[HSE06 hybrid DFT] anatase TiO2 (I41/amd), Mn on Ti's site, charge -1, spin 2, about D2d symmetry, nucleus: Mn with 6 O at 1.90 to 2.02 Å, part of the defect and with the most spin (remark: transition-metal guests' couplings missed their lab check; the orbital term is left out, and may be large): A_iso(⁵⁵Mn) = -153 MHz, uniaxial hyperfine parameter b of manganese-55 (defined by A∥ = a + 2b) = -33.5 MHz